{"formula": "elementary step HI* → H* + I* on O/Ru(0001) (O precoverage 11.8 nm⁻²)", "case": "1.02 nm² cell", "xc": "optB88-vdW//rev-vdW-DF2", "remark": "the same calculation in rev-vdW-DF2 missed its lab check on clean surfaces' barriers; the clean surface's value is doubtful; the saddle is mainly another motion than the bond's breaking", "transition-state destabilisation relative to the clean surface, both energies referenced to the gas (positive = less stable) [eV]": 0.42}
{"formula": "La2Si2O7 glass", "case": "one Ne atom", "xc": "rev-vdW-DF2 on r2SCAN+rVV10 geometries", "remark": "not checked against measurements; a learned potential made the glass; in some cells counted from a lower form of the glass, or a structure isn't fully relaxed", "energy of solution at the energetically preferred site (w.r.t. the free gas, negative means bound, median of 5 model cells) [eV]": 0.15}
{"formula": "α-cristobalite SiO2(101) with 4.9 Q³ silanols/nm²", "case": "Sb atom (in C6H18SbSi2Zn; bonded to Zn and 2 Si) of the adsorbed product of the step O-ZnCl* + Sb(SiMe3)3 → O-Zn(Sb(SiMe3)2)* + SiMe3Cl (earlier: ZnCl2 binds at O-H and loses Cl as HCl), coverage 0.61 per nm²", "xc": "HSE06 ΔSCF on r2SCAN+rVV10 geometries", "remark": "not checked against measurements; the product may have lower forms", "core-level Sb 3d5/2 binding-energy shift (relative to Sb bonded to 3 Si in gaseous Sb(SiMe3)3) [eV]": 0.22}
{"formula": "hydroxylated β-Ga2O3(010) (5.8 terminal OH/nm², 5.8 bridging OH/nm²)", "case": "N atom (in H3N2; bonded to H and N, and to Ga of the surface; accepting an H bond from O) of the adsorbed product of the step OH* + N2H4 → NHNH2* + H2O, coverage 0.73 per nm²", "xc": "r2SCAN+rVV10", "remark": "the product may have lower forms", "N–H bond length [Å]": 1.02, "nitrogen–nitrogen bond length [Å]": 1.46, "N–Ga bond length to the surface [Å]": 1.87, "hydrogen-bond distance to the H of the donor O–H group [Å]": 1.87, "height along the surface normal, measured from the adsorbate-free slab's topmost heavy atom [Å]": 0.1}
{"formula": "transition state for the gas-phase ligand-exchange reaction TaHBr4 + SiH4 → TaH2Br3 + SiH3Br", "case": "singlet path", "xc": "ωB97X-D3(BJ)", "length of the Ta-Br bond being cleaved [Å]": 2.64, "Mayer bond order for the Ta-Br bond being cleaved": 0.61, "length of the Si-H bond being cleaved [Å]": 1.73, "Mayer bond order for the Si-H bond being cleaved": 0.36, "Ta-H distance (forming bond) [Å]": 1.81, "Ta–H Mayer bond order (forming bond)": 0.53}
{"formula": "V_N–O complex near the pseudomorphic Al0.25Ga0.75N/GaN(0001) interface", "case": "1.0 Å into the Al0.25Ga0.75N from interface 1, the Ga face, (0001), of GaN against Al0.25Ga0.75N", "xc": "HSE06", "remark": "one site in one model; not checked against measurements", "passivation reaction energy E_r (products minus reactants) using O2 molecules as the reference, with the Fermi level halfway between the GaN band edges [eV]": -5.14, "passivation reaction energy (negative if exothermic) from H2O, releasing H2 (Fermi level at mid-gap of GaN) [eV]": -2.52}
{"formula": "pristine (110) face of RuAl", "case": "ordered monolayer of the amine C8H19N (R-NH2 → RNH2*, R = octyl), 5.32 molecules per nm², 2 per cell", "xc": "rev-vdW-DF2", "remark": "r2SCAN+rVV10's magnetism here may be an artefact", "gauche defect count of the molecular tails [per cell]": 0, "average number of bonds anchoring the adsorbate to the surface [per molecule]": 1, "mean bond length between adsorbate N and surface Ru [Å]": 2.27}
{"formula": "adsorbed AlCl3I → adsorbed AlCl2I + adsorbed Cl on θ-CuAl2(101) with Al/Cu termination", "xc": "optB88-vdW//rev-vdW-DF2", "remark": "this method puts whole depositions too far uphill", "reaction energy relative to isolated adsorbed species, without coadsorbate interactions [eV]": -0.49}
{"formula": "Sr+Zr co-substituted GaN in the zinc blende structure (cation site fractions: Sr 12.5%, Zr 12.5%)", "case": "stress-free, one quasi-random Ga36Sr6Zr6N48 cell", "xc": "PBEsol", "remark": "not checked against measurements", "a lattice parameter [Å]": 4.678}
{"formula": "SiC", "sg": "No. 216", "case": "in biaxial tension in (111), equal strains in the plane, free along its normal", "xc": "RPBE", "remark": "not checked against measurements", "theoretical biaxial strength at the first true-stress peak [GPa]": 42.3, "nominal equibiaxial strain at the stress maximum [%]": 20}
{"formula": "amorphous indium-gallium oxide (1:5 In:Ga)", "case": "Ga atom (bonded to 4 O at 1.81 to 1.86 Å) (the lower in coupling of 2 such), defect-free, quenched sample 8", "xc": "r2SCAN with semicore states", "remark": "such values missed their lab check; a learned potential made the glass", "quadrupole interaction constant C_Q of the ⁷¹Ga nucleus [MHz]": 17.9}
{"formula": "cubic GaAs", "case": "interstitial Mn atom, charge +2, 5 unpaired electrons", "xc": "PBEsol", "Mn self-force constant (same in all directions) [eV/Å²]": 5.5}
{"formula": "uncovered GaP(110) substrate", "case": "recoil ejection of Ga from the surface, kick along the outward normal to the Ga atom, which has 3 Ga-P bonds to the surface and lies 0.60 Å below the highest atom, 1.25 nm² cell at 0 K", "xc": "r2SCAN molecular dynamics", "remark": "not checked against measurements; from the kinematics of one elastic head-on hit from behind, so not a sputtering threshold", "binary-collision lower limit on the He ion energy needed for the threshold recoil [eV]": 33.5, "binary-collision lower limit on the Ne ion energy needed for the threshold recoil [eV]": 9.88, "binary-collision lower limit on the Ar ion energy needed for the threshold recoil [eV]": 7.43, "binary-collision lower limit on the Kr ion energy needed for the threshold recoil [eV]": 6.94, "binary-collision lower limit on the Xe ion energy needed for the threshold recoil [eV]": 7.59, "threshold incident electron energy E_th for knock-on ejection [keV]": 185}
{"formula": "amorphous indium-gallium oxide (1:2 In:Ga)", "case": "O atom (bonded to 3 Ga; 3.16 Å from the defect) at an O vacancy with two H 3.5 and 4.1 Å away (charge 0; as two H on metals; the missing O was bonded to 1 In and 2 Ga; the metals nearest to the vacant site are Ga at 2.0 Å, In at 2.0 Å, Ga at 2.3 Å, In at 3.0 Å and In at 3.5 Å)", "xc": "HSE06 on r2SCAN geometries", "remark": "such values missed their lab check; a learned potential made the glass", "¹⁷O quadrupolar coupling constant C_Q [MHz]": 3.91}
{"formula": "the reaction AlH(CH3)2* → AlH(CH3)* + CH3* on Al-terminated Al3Ti(110) precovered with 3.6 N(CH3)2 per nm²", "case": "1.4 nm² cell", "xc": "harmonic transition-state theory on RPBE//rev-vdW-DF2", "remark": "the saddle has no imaginary mode on a rigid slab; the layer rearranges into a higher form than its reference, and a lower one may exist; any barrier to entering the layer is left out", "base-10 logarithm of the reaction probability per incident gas molecule at 300 °C, if not blocked by the layer": -7.8}
{"formula": "bare wurtzite ZnO(10-10)", "case": "ordered monolayer of the carboxylic acid C8H8O2 (R-COOH → RCOO* + H*, R = benzyl, H* on a surface anion), 2.39 molecules per nm², 2 per cell", "xc": "BEEF-vdW on rev-vdW-DF2 geometries", "remark": "this kind of calculation missed its lab check; such changes were mostly too negative", "ΔΦ (vacuum level shift, no band bending) [eV]": -1.06}
{"formula": "EtSH adsorbed on AlN(0001), with three F for every four top Al atoms", "case": "coverage 1.00 per nm², intact", "xc": "r2SCAN+rVV10", "remark": "not checked against measurements; the slab has an unscreened polarization field; a bond of the surface opens", "adsorbate binding energy E_b (more negative = stronger binding) [eV]": -2.14}
{"formula": "Ge on W's site in amorphous Ta40W35Si25", "case": "mean over sites", "xc": "r2SCAN", "remark": "not checked against measurements; a learned potential made the glass; only 2 sites gave a value", "E_sub (vs. bulk Ge and bulk W) [eV]": 0.41}
{"formula": "Ta2N", "sg": "P-31m", "case": "Cd migration by the interstitial mechanism", "xc": "PBEsol on r2SCAN geometries", "remark": "not checked against measurements", "migration barrier within the (001) plane [eV]": 1.23, "activation energy for migration in three dimensions [eV]": 3.00, "solution energy at the highest saddle point, relative to bulk Cd [eV]": 10.04}
{"formula": "bare TiN film surface, (100) orientation", "case": "reaction CoCp2 → Co(C5H5)* + C5H5* (dissociative adsorption), 1.16 nm² cell", "xc": "r2SCAN+rVV10", "remark": "not checked against measurements; its electronic state is in doubt", "adsorption energy of the reactant before it reacts (negative values mean binding) [eV]": -0.98}
{"formula": "Si-H bond of SiH2(SiH3)-H, a model cluster for silicon, oxidized by aqueous H2O2 in the presence of F⁻", "case": "3 further explicit waters, etchant at 1 mol/L, its parts already together, an alternative to the lowest path found, multistep oxidation", "xc": "LC-ωPBE-D3(BJ)/SMD//B3LYP-D4", "remark": "this method missed its lab check", "ΔG‡(25 °C, largest rise from reactants or any earlier minimum) [kJ mol⁻¹]": 152.4}
{"formula": "monoclinic ZrO2", "sg": "P21/c", "case": "Pt on Zr's site, net spin 1 μB at charge -3 and 0 μB at charge -4, in a metastable form at charge -3", "xc": "HISS", "remark": "it has rearranged away from the named sites; one charge is never the lowest (negative U); the host also self-traps holes; such values missed their lab check", "spectral width of the emission at T = 0 K (h⁺ capture, initial q = -4) [eV]": 0.44}
{"formula": "Ni2Al3", "sg": "No. 164", "case": "Li-for-Al substitution, the lowest of the inequivalent sites, rich limits set by the pure elements or spontaneous vacancies, ignoring other compounds", "xc": "PBEsol on r2SCAN geometries", "remark": "not checked against measurements", "defect formation energy of dissolved Li, Ni-rich chemical potentials, bulk Li reference [eV]": 0.35, "defect formation energy of dissolved Li, Al-rich chemical potentials, bulk Li reference [eV]": 1.39}
{"formula": "amorphous indium-zinc oxide (1:5 In:Zn)", "case": "Zn atom (bonded to 4 O; 3.95 Å from the defect) at an O vacancy holding one H (charge +1; as H on metal; the missing O was bonded to 2 In and 2 Zn; nearest metals Zn at 2.0 Å, Zn at 2.0 Å, In at 2.2 Å, In at 2.9 Å and Zn at 3.2 Å)", "xc": "HSE06 on r2SCAN geometries", "remark": "such values missed their lab check; a learned potential made the glass", "⁶⁷Zn quadrupolar coupling constant C_Q [MHz]": 25.0}
{"formula": "GaS 4-layer slab, AbbA/BccB/CaaC/AccA stacking", "case": "sites lettered from the bottom, anions in capitals", "xc": "r2SCAN+rVV10", "remark": "not checked against measurements", "atom-averaged electrostatic potential of layer 2 minus that of layer 1 (counting from the bottom) [mV]": -4.4, "number of electrons transferred per unit area from layer 1 to layer 2 above it [×10¹² cm⁻²]": 0.48, "atom-averaged electrostatic potential of layer 3 minus that of layer 2 (counting from the bottom) [mV]": -10.0, "number of electrons transferred per unit area from layer 2 to layer 3 above it [×10¹² cm⁻²]": 0.51, "atom-averaged electrostatic potential of layer 4 minus that of layer 3 (counting from the bottom) [mV]": -5.9, "number of electrons transferred per unit area from layer 3 to layer 4 above it [×10¹² cm⁻²]": 0.02}
{"formula": "the reaction CHNH2* → CNH2* + H* on Al/Cu-terminated η2-CuAl(001) (axes b < c < a)", "xc": "rev-vdW-DF2", "remark": "not checked against measurements", "reaction energy relative to isolated adsorbed species, without coadsorbate interactions [eV]": 0.95}
{"formula": "dissociation of adsorbed SiH2Cl2 into adsorbed SiH2Cl and Cl on the Co-covered, Si-terminated CoSi2(111) surface (5.4 Co nm⁻²)", "case": "1.12 nm² cell", "xc": "rev-vdW-DF2", "remark": "this method missed its lab check on clean surfaces' barriers; the barrier may be far too high, as the path may not begin at the reactant's lowest pose; the program warned about an electronic state; the clean surface was searched harder than the layer; it binds differently on the clean surface", "transition-state destabilisation relative to the clean surface, both energies referenced to the gas (positive = less stable) [eV]": -1.00}
{"formula": "free monolayer of h-BN", "case": "one impact of a neutral 15 eV Ar atom, incident along the normal, aimed at a point 0.1 Å from the highest B atom, on a line that passes 0.10 Å from B at the top and 1.38 Å from N at the top, slab at 0 K", "xc": "PBEsol molecular dynamics", "remark": "not checked against measurements; one trajectory, not a mean", "maximum depth d_max of Ar below the topmost host atom (negative above it) [Å]": -1.10, "maximum kinetic energy of any recoiling slab atom [eV]": 2.30}
{"formula": "dissociation of adsorbed AlH(dmap) into adsorbed AlH and adsorbed dmap on Ni(111)", "case": "dmap: 1-dimethylamino-2-propoxide", "xc": "r2SCAN+rVV10//rev-vdW-DF2", "remark": "the same calculation in rev-vdW-DF2 missed its lab check; DFT didn't follow the whole path", "activation barrier relative to the adsorbed reactant [eV]": 0.45}
{"formula": "amorphous phase of In-Ga-Zn-O with 3:2:1 cation stoichiometry", "case": "O atom (bonded to 3 In and 1 Zn; 3.35 Å from the defect) at an O vacancy (charge 0; the missing O was bonded to 1 In and 2 Ga; nearest metals Ga at 1.5 Å, In at 1.9 Å, Ga at 2.2 Å, Ga at 3.4 Å and Ga at 3.5 Å)", "xc": "LAK on r2SCAN geometries", "remark": "such values missed their lab check; a learned potential made the glass", "¹⁷O quadrupolar coupling constant C_Q [MHz]": -2.05}
{"formula": "rutile GeO2", "sg": "P42/mnm", "case": "N on O's site next to a vacancy of O, charge 0, spin 1/2, about C2v symmetry, nucleus: Ge with 1 N at 1.80 Å and 4 O at 1.82 to 1.93 Å, 3.65 Å from the atom with the most spin, mean of 2 alike", "xc": "HSE06", "remark": "this charge is never the stable one; the isotropic part lacks core polarization", "⁷³Ge A-tensor principal component with the smallest absolute value [MHz]": -61.3, "germanium-73 hyperfine tensor eigenvalue with the middle absolute value [MHz]": -61.4, "germanium-73 hyperfine interaction along the principal axis of strongest coupling [MHz]": -73.2}
{"formula": "beta-Si3N4", "sg": "No. 176", "case": "interstitial H atom neighboring a Ge-for-Si substitution, net spin 1 μB at charge -2 and 0 μB at charge -3, in a metastable form at charge -3", "xc": "HSE06", "remark": "it has rearranged away from the named sites; one charge is never the lowest (negative U); the pair isn't bound at some charges", "E(3-/2-) - E_VBM [eV]": 5.75, "E_CBM - E(3-/2-) [eV]": 0.01}